DFT results

Nd2CoMnO6 (C2/c, No. 15); r2SCAN+U (remark: 4f moments left out); largest local moment 2.75 Bohr magnetons; net magnetization 0.61 T
Ba2NiSeO6 (P6_3mc, No. 186); hybrid DFT (HSE06); largest local moment 1.68 Bohr magnetons; net magnetization 0.00 T